Calculated properties

formula & space group & system & functional & result \\
\hline
Ag$_{7}$Al & Fmmm, No. 69 & - & DFT (LDA) & computed band gap 0.00 eV \\
C$_{14}$H$_{4}$Te$_{12}$ & P$\bar{1}$, No. 2 & at 4.5 gigapascals & r2SCAN+D3(BJ) & lattice constant a 6.416 Å; lattice constant b 6.597 Å; lattice constant c 13.49 Å; density 5.419 g/cm³; mean distance to the nearest neighbour 1.570 Å; shortest distance from H to its first shell of neighbours 1.084 Å \\
Sc$_{3}$FeO$_{6}$ & Cmc2$_{1}$, No. 36 & moments aligned ferromagnetically & DFT (PBEsol) & energy of formation -3.00 eV per atom \\
SrCuSb & P6$_{3}$/mmc, No. 194 & - & PET-OMat-S (machine-learned potential) & energy of formation -0.69 eV per atom \\
Li$_{2}$TiN$_{2}$ & P$\bar{3}$m1, No. 164 & - & DFT (PBEsol) & energy of formation -1.16 eV per atom \\
ordered GaSe$_{0.5}$S$_{0.5}$ & R3m, No. 160 & (0001) in-plane biaxial strain of +2%, no out-of-plane cell relaxation & r2SCAN+D3(BJ) & computed band gap 1.35 eV \\
NbCo2Cu & I4/mmm & - & MACE-MPA-0 (machine-learned potential) & bulk modulus 203 GPa \\
In$_{3}$Te$_{2}$S$_{2}$ & C2/m, No. 12 & - & DFT (r2SCAN) & computed band gap 0.00 eV \\
SrMoTeO$_{6}$ & P312, No. 149 & with the lattice vectors of SrMnTeO$_{6}$ & DFT (r2SCAN) & bulk modulus 141 GPa \\
V$_{3}$In & P6$_{3}$/mmc, No. 194 & - & HISS & volume 15.2 Å³ per atom \\
Nb$_{2}$S$_{5}$ & Pmma, No. 51 & - & DFT (r2SCAN) & energy of formation -0.71 eV per atom \\
Si$_{2}$CN$_{4}$ & Aea2, No. 41 & uniaxial strain ∥ [010]: -1% & DFT (PBEsol) & computed smallest direct gap 4.345 eV \\
C24H16F4I2N2 & P-1 & +2.4% uniaxial strain along [010] & RS-DDH & computed band gap 5.30 eV \\
Sr$_{2}$ScAuO$_{6}$ & Fm$\bar{3}$m, No. 225 & at 3 gigapascals & DFT (r2SCAN) & volume 12.8 Å³ per atom \\
L12 TiCo3 & Pm-3m & - & DFT (LDA) & net moment 0.00 μB per atom \\
NbSeSH & R3m, No. 160 & uniaxial [11$\bar{2}$0] strain of -4.5%, laterally clamped & TM & computed band gap 1.50 eV \\